First-principles data

Q: What does r²SCAN give for the (110) face of Sm5Zn4In (space group P4/mmm, tetragonal)?
A: The work function φ is 3.4 eV.

Q: What does r²SCAN+rVV10 give for the (40-3) face of PdRh2Nb4Se12 (space group C2/m, monoclinic)?
A: The work function φ is 5.4 eV.